DFT-PBE run on Mn3FeB4 (Pm, no. 6) finished: ΔHf = -0.5 eV/atom
DFT-HSE06 run on double perovskite Sr2LuTaO6 finished: ΔHf = -3.3 eV/atom
DFT-r2SCAN run on Cs2PtHg (Fm-3m) finished: ΔHf = -0.1 eV/atom
r2SCAN+rVV10 run on Mg9Bi10 (R3m, no. 160) finished: ΔHf = -0.2 eV/atom
DFT-r2SCAN run on La2NiPt (Amm2) finished: ΔHf = -0.8 eV/atom
DFT-r2SCAN run on MgMn2O4 (P4_122, no. 91) finished: ΔHf = -2.4 eV/atom
DFT-r2SCAN run on MoTc2 (P6_3/mmc, no. 194) finished: ΔHf = 0.2 eV/atom
DFT-PBE run on BaRhO3 (P63/mmc) finished: ΔHf = -1.7 eV/atom
DFT-PBE run on AgRuF6 (R-3, no. 148) finished: ΔHf = -1.6 eV/atom
DFT-PBE run on DyPtSi (P63/mmc) finished: ΔHf = -1.1 eV/atom
vdW-DF3-opt2 run on LiGaS2 (P3_121, no. 152) finished: ΔHf = -1.0 eV/atom
DFT-r2SCAN run on U2As (Pnma, no. 62) finished: ΔHf = -0.5 eV/atom
DFT-r2SCAN run on Y13Rh4Sb9Te4 (P-1, no. 2) finished: ΔHf = -1.3 eV/atom
DFT-PBE run on Cs2SrAuBi (P4/nmm) finished: ΔHf = -0.5 eV/atom
DFT-r2SCAN run on Pb2CoWO6 (C2/m, no. 12) finished: ΔHf = -1.7 eV/atom
DFT-r2SCAN run on RbTa(BO3)2 (R-3, no. 148) finished: ΔHf = -2.8 eV/atom
r2SCAN+U run on Ba3Fe2O7 (P3m1, no. 156) finished: ΔHf = -2.2 eV/atom
DFT-r2SCAN run on CoO2 (I-42d, no. 122) finished: ΔHf = -0.9 eV/atom
DFT-r2SCAN run on Mn4Ni4PtZn (R-3m, no. 166) finished: ΔHf = -0.3 eV/atom
DFT-PBE run on KIrO3 (Cmcm, no. 63) finished: ΔHf = -1.1 eV/atom
DFT-r2SCAN run on InPaF6 (I4, no. 79) finished: ΔHf = -3.5 eV/atom
DFT-r2SCAN run on NiCoTe2 (P-3m1, no. 164) finished: ΔHf = -0.1 eV/atom
DFT-r2SCAN run on Ba2Mn2PdSb4 (P4mm, no. 99) finished: ΔHf = -0.8 eV/atom
r2SCAN+rVV10 run on Y2Se3 (Immm, no. 71) finished: ΔHf = -2.2 eV/atom